DFT results

Ba3Ca5 in R-3m was studied in r2SCAN meta-GGA, where its plasma energy equals 1.43 eV, its root-mean-square Fermi velocity equals 2.19 ×10⁵ m/s, its ρ_0λ product equals 58.2 ×10⁻¹⁶ Ω m², its lowest Drude plasma frequency equals 0.34 eV, its highest plasma frequency ω_p in any direction equals 1.74 eV and its resistivity–mean free path product along the best axis equals 39.8 ×10⁻¹⁶ Ω m².

Within r2SCAN meta-GGA, BaNi2Zn in Pmma is found to have a plasma energy of 3.26 eV, a root-mean-square Fermi velocity of 3.61 ×10⁵ m/s, a ρ_0λ product of 18.2 ×10⁻¹⁶ Ω m², a lowest Drude plasma frequency of 2.12 eV, a highest plasma frequency ω_p in any direction of 3.78 eV and a resistivity–mean free path product along the best axis of 13.7 ×10⁻¹⁶ Ω m².

Within r2SCAN meta-GGA, BaRh2SnGe in I4mm is found to have a plasma energy of 3.17 eV, a root-mean-square Fermi velocity of 5.92 ×10⁵ m/s, a ρ_0λ product of 30.5 ×10⁻¹⁶ Ω m², a lowest Drude plasma frequency of 2.71 eV, a highest plasma frequency ω_p in any direction of 3.93 eV and a resistivity–mean free path product along the best axis of 24.1 ×10⁻¹⁶ Ω m².

La2CoIr3P4 in P-4m2 was studied in r2SCAN meta-GGA, where its plasma energy equals 2.73 eV, its root-mean-square Fermi velocity equals 3.29 ×10⁵ m/s, its ρ_0λ product equals 26.0 ×10⁻¹⁶ Ω m², its lowest Drude plasma frequency equals 2.05 eV, its highest plasma frequency ω_p in any direction equals 3.01 eV and its resistivity–mean free path product along the best axis equals 22.1 ×10⁻¹⁶ Ω m².

TaPd3Zn2 in P4/mmm was studied in r2SCAN meta-GGA, where its plasma energy equals 5.30 eV, its root-mean-square Fermi velocity equals 6.46 ×10⁵ m/s, its ρ_0λ product equals 12.0 ×10⁻¹⁶ Ω m², its lowest Drude plasma frequency equals 5.24 eV, its highest plasma frequency ω_p in any direction equals 5.33 eV and its resistivity–mean free path product along the best axis equals 11.5 ×10⁻¹⁶ Ω m².

Within r²SCAN+rVV10, TaNbCSe2 in P3m1 is found to have a plasma energy of 3.15 eV, a root-mean-square Fermi velocity of 6.14 ×10⁵ m/s, a ρ_0λ product of 31.6 ×10⁻¹⁶ Ω m², a lowest Drude plasma frequency of 0.76 eV, a highest plasma frequency ω_p in any direction of 3.82 eV and a resistivity–mean free path product along the best axis of 21.6 ×10⁻¹⁶ Ω m².

Within r2SCAN meta-GGA, Hf3Rh4 in R-3 is found to have a plasma energy of 2.63 eV, a root-mean-square Fermi velocity of 2.75 ×10⁵ m/s, a ρ_0λ product of 22.1 ×10⁻¹⁶ Ω m², a lowest Drude plasma frequency of 2.57 eV, a highest plasma frequency ω_p in any direction of 2.73 eV and a resistivity–mean free path product along the best axis of 21.5 ×10⁻¹⁶ Ω m².

C10H8Br4Cu2S8 in P2_1/c was studied in r²SCAN+rVV10, where its plasma energy equals 0.54 eV, its root-mean-square Fermi velocity equals 1.09 ×10⁵ m/s, its ρ_0λ product equals 244 ×10⁻¹⁶ Ω m², its lowest Drude plasma frequency equals 0.33 eV, its highest plasma frequency ω_p in any direction equals 0.78 eV and its resistivity–mean free path product along the best axis equals 129 ×10⁻¹⁶ Ω m².

V6CrSn in Pm-3 was studied in r2SCAN meta-GGA, where its plasma energy equals 2.57 eV, its root-mean-square Fermi velocity equals 2.79 ×10⁵ m/s, its ρ_0λ product equals 22.1 ×10⁻¹⁶ Ω m² and its spin polarization of the current equals -44 %.

CsCmO3 in Pm-3m was studied in r2SCAN meta-GGA, where its plasma energy equals 2.42 eV, its root-mean-square Fermi velocity equals 2.25 ×10⁵ m/s, its ρ_0λ product equals 22.9 ×10⁻¹⁶ Ω m² and its spin polarization of the current equals 100 %.

LaYAs in I4/mmm was studied in r²SCAN+rVV10, where its plasma energy equals 3.83 eV, its root-mean-square Fermi velocity equals 4.63 ×10⁵ m/s, its ρ_0λ product equals 17.4 ×10⁻¹⁶ Ω m², its lowest Drude plasma frequency equals 1.93 eV, its highest plasma frequency ω_p in any direction equals 4.49 eV and its resistivity–mean free path product along the best axis equals 13.3 ×10⁻¹⁶ Ω m².

LuOs2Al10 in Cmcm was studied in r2SCAN meta-GGA, where its plasma energy equals 2.11 eV, its root-mean-square Fermi velocity equals 3.21 ×10⁵ m/s, its ρ_0λ product equals 38.7 ×10⁻¹⁶ Ω m², its lowest Drude plasma frequency equals 1.86 eV, its highest plasma frequency ω_p in any direction equals 2.30 eV and its resistivity–mean free path product along the best axis equals 33.7 ×10⁻¹⁶ Ω m².

Ca2Bi in P4/nmm was studied in r²SCAN+rVV10, where its plasma energy equals 1.32 eV, its root-mean-square Fermi velocity equals 4.43 ×10⁵ m/s, its ρ_0λ product equals 131 ×10⁻¹⁶ Ω m², its lowest Drude plasma frequency equals 1.16 eV, its highest plasma frequency ω_p in any direction equals 1.58 eV and its resistivity–mean free path product along the best axis equals 104 ×10⁻¹⁶ Ω m².

V3Co2Rh3 in Pmmm was studied in r2SCAN meta-GGA, where its plasma energy equals 3.15 eV, its root-mean-square Fermi velocity equals 2.74 ×10⁵ m/s, its ρ_0λ product equals 14.7 ×10⁻¹⁶ Ω m², its lowest Drude plasma frequency equals 2.54 eV, its highest plasma frequency ω_p in any direction equals 4.06 eV and its resistivity–mean free path product along the best axis equals 9.00 ×10⁻¹⁶ Ω m².

Mg10ZnIn6 in P-31m was studied in r2SCAN meta-GGA, where its plasma energy equals 5.74 eV, its root-mean-square Fermi velocity equals 8.42 ×10⁵ m/s, its ρ_0λ product equals 13.4 ×10⁻¹⁶ Ω m², its lowest Drude plasma frequency equals 5.57 eV, its highest plasma frequency ω_p in any direction equals 6.06 eV and its resistivity–mean free path product along the best axis equals 12.3 ×10⁻¹⁶ Ω m².

Within r2SCAN meta-GGA, YMgZn3 in Cmcm is found to have a plasma energy of 4.43 eV, a root-mean-square Fermi velocity of 5.68 ×10⁵ m/s, a ρ_0λ product of 15.3 ×10⁻¹⁶ Ω m², a lowest Drude plasma frequency of 2.32 eV, a highest plasma frequency ω_p in any direction of 5.83 eV and a resistivity–mean free path product along the best axis of 9.46 ×10⁻¹⁶ Ω m².

Within r2SCAN meta-GGA, NdNiIn in P-62m is found to have a plasma energy of 3.31 eV, a root-mean-square Fermi velocity of 2.89 ×10⁵ m/s, a ρ_0λ product of 16.0 ×10⁻¹⁶ Ω m², a lowest Drude plasma frequency of 2.83 eV, a highest plasma frequency ω_p in any direction of 4.10 eV and a resistivity–mean free path product along the best axis of 10.1 ×10⁻¹⁶ Ω m².

Within r2SCAN meta-GGA, TlTi5Se8 in C2/m is found to have a plasma energy of 1.33 eV, a root-mean-square Fermi velocity of 2.19 ×10⁵ m/s, a ρ_0λ product of 66.7 ×10⁻¹⁶ Ω m², a lowest Drude plasma frequency of 0.60 eV, a highest plasma frequency ω_p in any direction of 2.07 eV and a resistivity–mean free path product along the best axis of 30.5 ×10⁻¹⁶ Ω m².

NiPd2Sn8 in P-1 was studied in r2SCAN meta-GGA, where its plasma energy equals 4.28 eV, its root-mean-square Fermi velocity equals 6.00 ×10⁵ m/s, its ρ_0λ product equals 17.3 ×10⁻¹⁶ Ω m², its lowest Drude plasma frequency equals 4.03 eV, its highest plasma frequency ω_p in any direction equals 4.50 eV and its resistivity–mean free path product along the best axis equals 15.9 ×10⁻¹⁶ Ω m².

Within r2SCAN meta-GGA, Sc2RuGeSi in C2/m is found to have a plasma energy of 2.02 eV, a root-mean-square Fermi velocity of 2.29 ×10⁵ m/s, a ρ_0λ product of 30.2 ×10⁻¹⁶ Ω m², a lowest Drude plasma frequency of 1.61 eV, a highest plasma frequency ω_p in any direction of 2.38 eV and a resistivity–mean free path product along the best axis of 21.2 ×10⁻¹⁶ Ω m².

Within r2SCAN meta-GGA, Ca6MgGa2 in Immm is found to have a plasma energy of 1.79 eV, a root-mean-square Fermi velocity of 2.70 ×10⁵ m/s, a ρ_0λ product of 45.0 ×10⁻¹⁶ Ω m², a lowest Drude plasma frequency of 1.69 eV, a highest plasma frequency ω_p in any direction of 1.91 eV and a resistivity–mean free path product along the best axis of 43.1 ×10⁻¹⁶ Ω m².

Within r2SCAN meta-GGA, TaV2Rh in Ama2 is found to have a plasma energy of 3.57 eV, a root-mean-square Fermi velocity of 3.86 ×10⁵ m/s, a ρ_0λ product of 15.4 ×10⁻¹⁶ Ω m², a lowest Drude plasma frequency of 3.50 eV, a highest plasma frequency ω_p in any direction of 3.61 eV and a resistivity–mean free path product along the best axis of 15.0 ×10⁻¹⁶ Ω m².

Ni2Rh4Sn2B in I4/mmm was studied in r2SCAN meta-GGA, where its plasma energy equals 2.54 eV, its root-mean-square Fermi velocity equals 2.49 ×10⁵ m/s, its ρ_0λ product equals 21.0 ×10⁻¹⁶ Ω m², its lowest Drude plasma frequency equals 2.32 eV, its highest plasma frequency ω_p in any direction equals 2.64 eV and its resistivity–mean free path product along the best axis equals 19.9 ×10⁻¹⁶ Ω m².

Within r2SCAN meta-GGA, ErFe2Ge2 in I4/mmm is found to have a plasma energy of 3.96 eV, a root-mean-square Fermi velocity of 5.72 ×10⁵ m/s, a ρ_0λ product of 19.9 ×10⁻¹⁶ Ω m², a lowest Drude plasma frequency of 3.74 eV, a highest plasma frequency ω_p in any direction of 4.38 eV and a resistivity–mean free path product along the best axis of 18.7 ×10⁻¹⁶ Ω m².

Within r2SCAN meta-GGA, In2Ta2NbSe6 in R32 is found to have a plasma energy of 1.97 eV, a root-mean-square Fermi velocity of 3.49 ×10⁵ m/s, a ρ_0λ product of 45.5 ×10⁻¹⁶ Ω m², a lowest Drude plasma frequency of 0.55 eV, a highest plasma frequency ω_p in any direction of 2.38 eV and a resistivity–mean free path product along the best axis of 31.3 ×10⁻¹⁶ Ω m².

Within r2SCAN meta-GGA, Sr2RhCu3Sn4 in P-4m2 is found to have a plasma energy of 4.80 eV, a root-mean-square Fermi velocity of 6.51 ×10⁵ m/s, a ρ_0λ product of 14.7 ×10⁻¹⁶ Ω m², a lowest Drude plasma frequency of 2.17 eV, a highest plasma frequency ω_p in any direction of 5.67 eV and a resistivity–mean free path product along the best axis of 10.6 ×10⁻¹⁶ Ω m².

Within r2SCAN meta-GGA, Ca2Pt4Ga3 in Cmce is found to have a plasma energy of 3.66 eV, a root-mean-square Fermi velocity of 5.32 ×10⁵ m/s, a ρ_0λ product of 20.8 ×10⁻¹⁶ Ω m², a lowest Drude plasma frequency of 3.60 eV, a highest plasma frequency ω_p in any direction of 3.75 eV and a resistivity–mean free path product along the best axis of 19.0 ×10⁻¹⁶ Ω m².

Within r2SCAN meta-GGA, TiTaFeRu in P4mm is found to have a plasma energy of 4.38 eV, a root-mean-square Fermi velocity of 4.41 ×10⁵ m/s, a ρ_0λ product of 12.0 ×10⁻¹⁶ Ω m², a lowest Drude plasma frequency of 4.30 eV, a highest plasma frequency ω_p in any direction of 4.55 eV and a resistivity–mean free path product along the best axis of 10.7 ×10⁻¹⁶ Ω m².

Zr6CoNi in Amm2 was studied in r2SCAN meta-GGA, where its plasma energy equals 2.43 eV, its root-mean-square Fermi velocity equals 2.21 ×10⁵ m/s, its ρ_0λ product equals 19.8 ×10⁻¹⁶ Ω m², its lowest Drude plasma frequency equals 1.83 eV, its highest plasma frequency ω_p in any direction equals 2.98 eV and its resistivity–mean free path product along the best axis equals 14.6 ×10⁻¹⁶ Ω m².

Ti2MnCo3 in P-3m1 was studied in r2SCAN meta-GGA, where its plasma energy equals 2.83 eV, its root-mean-square Fermi velocity equals 3.49 ×10⁵ m/s, its ρ_0λ product equals 22.7 ×10⁻¹⁶ Ω m², its lowest Drude plasma frequency equals 2.55 eV, its highest plasma frequency ω_p in any direction equals 2.96 eV and its resistivity–mean free path product along the best axis equals 21.0 ×10⁻¹⁶ Ω m².

Within r2SCAN meta-GGA, WCr2Pt8 in Immm is found to have a plasma energy of 2.91 eV, a root-mean-square Fermi velocity of 3.03 ×10⁵ m/s, a ρ_0λ product of 20.3 ×10⁻¹⁶ Ω m², a lowest Drude plasma frequency of 2.53 eV, a highest plasma frequency ω_p in any direction of 3.20 eV and a resistivity–mean free path product along the best axis of 17.2 ×10⁻¹⁶ Ω m².

Sr2Ag3In4Ge in P-4m2 was studied in r2SCAN meta-GGA, where its plasma energy equals 4.70 eV, its root-mean-square Fermi velocity equals 7.13 ×10⁵ m/s, its ρ_0λ product equals 16.9 ×10⁻¹⁶ Ω m², its lowest Drude plasma frequency equals 3.35 eV, its highest plasma frequency ω_p in any direction equals 5.25 eV and its resistivity–mean free path product along the best axis equals 13.7 ×10⁻¹⁶ Ω m².